r²SCAN+rVV10 gives a proton bound to N at the 180° domain wall on (21-30) in wurtzite GaN (an IDB* with a kink every 2½ cells, whose step moves those kinks, charge +1, one defect per 87 Å² of wall) (remark: not checked against measurements; uncorrected for its images' field, which can attract the wall) a defect-to-DW binding energy (positive means attraction) of 0.590 eV and an unsigned energy difference of the defect between the two domains of 0.000 eV.
r2SCAN predicts that a Ga atom (neighbours O at 1.86, 1.88 and 1.88 Å; nearest metal Ga at 3.08 Å; 1.76 Å from the defect) with the most spin in its sphere at an O vacancy (charge +1; the missing O was bonded to 4 Ga; nearest metals Ga at 1.8 Å, Ga at 2.2 Å, Ga at 2.2 Å, Ga at 2.3 Å and Ga at 3.4 Å) in amorphous Ga2O3 (remark: not checked against measurements; a learned potential made the glass; this method's Ga and In couplings were 30 to 70% too small in two measured radicals; the isotropic part lacks core polarization; this form is never the stable one in HSE06) has a Ga-69 isotropic HFCC of 2973 MHz, a ⁶⁹Ga hyperfine tensor principal component with the smallest absolute value of 2892 MHz, a principal value of A(⁶⁹Ga) with the second-largest magnitude of 2894 MHz and a largest-magnitude principal value of the ⁶⁹Ga hyperfine tensor of 3132 MHz.
rev-vdW-DF2 predicts that atomic phosphorus adsorbed as a layer on Rh(211) (in-plane cell area 1.07 nm²) (remark: the surface itself rearranges; at best metastable in rev-vdW-DF2; may be far too high, as forms that rebuild the surface were set aside) has a mean formation energy per adsorbate at 20.6 per nm², against PH3(g) and H2(g) of -0.90 eV.
HSE06 ΔSCF on r²SCAN geometries predicts that an In atom (with a share of the trapped electrons; neighbours O at 2.11, 2.13, 2.14, 2.22 and 2.39 Å; nearest metal In at 2.99 Å; 2.27 Å from the defect) at an O vacancy (charge 0; the missing O was bonded to 3 In and 1 Zn; nearest metals In at 1.9 Å, In at 2.2 Å, Zn at 2.3 Å, In at 2.3 Å and Zn at 3.2 Å) in amorphous 4:2:3 indium-gallium-zinc oxide (remark: not checked against measurements; a learned potential made the glass; it may ionize in a larger cell) has an In 3d chemical shift in binding energy, referenced to the average of all In sites in the defect-free film of -0.39 eV.